Computed values

r²SCAN+rVV10 gives Ag16PdIn15Te24Se8 [P1, #1] a bulk modulus of 47 GPa.

RPBE gives the (001) surface of HfZr2Ge2 [P4/mbm] (slab: large) an adsorption energy of OH by RPBE of -2.31 eV.